First-principles data

unsupported 6-cation-layer HfO₂ (-111) slab cleaved from the monoclinic P21/c phase, 2×1 cell, bare, 2 Y_Hf + 1 V_O per 87 Å² cell, dopants in the second cation layer
functional: r2SCAN+rVV10
remark: not checked against measurements; includes a move of the O vacancy to the surface
dissolution energy of bixbyite Y₂O₃ with displaced host cations forming monoclinic HfO₂: 0.554 eV per Y
doping-induced change in the vacuum level difference (dopant-side surface minus opposite surface): -0.34 eV